DFT results

According to DFT (r2SCAN), CoGe (space group Pnma) has a pressure coefficient of the band gap dE_g/dP of -11.6 meV/GPa, a computed volumetric deformation potential of the energy gap of 1.69 eV, a computed derivative of the smallest direct gap with respect to ln V of 1.68 eV, a normalized volume derivative of the magnetic moment, (V/M)(dM/dV) of 2.33 and a K of 146 GPa.
At the DFT (r2SCAN) level, Na2Mg5(PO4)4 (space group P-1) shows a pressure coefficient of the band gap dE_g/dP of 72.0 meV/GPa, a computed volumetric deformation potential of the energy gap of -6.05 eV, a computed derivative of the smallest direct gap with respect to ln V of -6.23 eV and a K of 83.9 GPa.